compound	space group	system	theory	result	measured
S₃Te₄Zn₇	Imm2	strained +4.5% in shear between [001] and [100]	DD-r2SCANH	theoretical min. direct gap 1.722 eV	-
Al₂C₂Ca	P-3m1	-	r2SCAN+D3(BJ)	theoretical min. direct gap 2.274 eV	-
BaIS	Immm	-	HSE06	theoretical min. direct gap 3.366 eV	-
cubic BaF₂	Fm-3m	-	PBE0	theoretical min. direct gap 9.777 eV	smallest direct gap 11.0 eV (fluorite, single crystal, Γ15-Γ1 interband transition, above exciton peak, reflection spectra)
Al₂HfN₄Zn	I-42m	-	DD-RSH-CAM	theoretical min. direct gap 5.152 eV	-
N₄SiSnZn₂	I-4	-	HISS	theoretical min. direct gap 3.667 eV	-
AlInTe₃	P2₁/m	-	HSE06+D3	theoretical min. direct gap 1.295 eV	-
Al₂Se₅	C2/m	-3% uniaxial deformation along [010]	SCAN+rVV10	theoretical min. direct gap 1.988 eV	-
BrH₂La	R-3m	external pressure of 4.5 GPa	HISS	theoretical min. direct gap 4.045 eV	-
Cu₂HgS₂Se₂Sn	Fmm2	-	HSE06	theoretical min. direct gap 0.607 eV; hole eff. mass (directional harmonic avg.) 1.347 m0	-
LiNbO3-type MgO₃Ti	-	ε_biax = +1% in the (10-10) plane	DD-r2SCANH	theoretical min. direct gap 6.046 eV	unstrained MgO3Ti (geikielite, R-3): band gap 3.7 eV
O₄ScTa	I4₁md	-	HSE06	theoretical min. direct gap 5.103 eV	-
β-HfMo2O8	C2/c	+1% biaxial strain in the (001) plane	WC	theoretical min. direct gap 2.976 eV	-
Cs6Te2SeS	P3	on the lattice of Fr6Te2SeS	MN15-L	theoretical min. direct gap 1.633 eV	-
SnSi3	P-3m1	+1.5% uniaxial strain along [0001]	PBE0	theoretical min. direct gap 1.337 eV	-
ordered InSe₀.₅S₀.₅	Cm	-2% uniaxial deformation along [010]	HSE06+D3(BJ)	theoretical min. direct gap 2.258 eV	-